Simulation summary

DFT (PBEsol) predicts that Hf₂SiGeO₈ (P2/m, #10) has an average distance from the Si site to its 6 nearest neighbors of 1.851 Å.
r2SCAN meta-GGA predicts that Ta₆WSi₇ (C2/m, #12) has an average distance from the Si site to its 6 nearest neighbors of 2.605 Å.